DFT results

Crystal, Case, Functional, Remark, Result
a-SiO2 slab with 4.1 surface OH per nm², "reaction O-[C3H9Si]* + AlMe3 → O-AlMe2* + [C3H9Si]Me (AlMe3 = trimethylaluminium) at a full inhibitor layer of (dimethylamino)trimethylsilane (bound by SiMe3(NMe2) + H* → SiC3H9* + C2H7N; 2.8 per nm²), less one molecule per cell,, 1.45 nm² cell", r2SCAN+rVV10, one patch of a glass that a learned potential made; the slab has a lower form, Si–C distance of the forming or breaking bond in the activated complex 2.42 Å; Al–O distance of the forming or breaking bond in the activated complex 1.87 Å; Si–O distance of the forming or breaking bond in the activated complex 2.03 Å; Al–C distance of the forming or breaking bond in the activated complex 2.09 Å
a-Al2O3 slab with 7.2 surface OH per nm², "reaction O-[C3H9Si]* + GaMe3 → O-GaMe2* + [C3H9Si]Me (GaMe3 = trimethylgallium) at a full inhibitor layer of (dimethylamino)trimethylsilane (bound by SiMe3(NMe2) + H* → SiC3H9* + C2H7N; 2.7 per nm²), 1.11 nm² cell", r2SCAN+rVV10, one patch of a glass that a learned potential made; the slab has a lower form, Si–C distance of the forming or breaking bond in the activated complex 2.15 Å; Ga–O distance of the forming or breaking bond in the activated complex 1.91 Å; Si–O distance of the forming or breaking bond in the activated complex 1.86 Å; Ga–C distance of the forming or breaking bond in the activated complex 2.29 Å